First-principles data

* monoclinic NaScZn₄N₄ in P2/m, #10, (100)-oriented surface, 17.3 Å film: PBE0 computed smallest direct gap 2.673 eV
* tetragonal AgCu₂AuSn₂ in I4mm, #107, (100)-oriented surface, 4.1 Å film: PBE+D3(BJ) work function 4.27 eV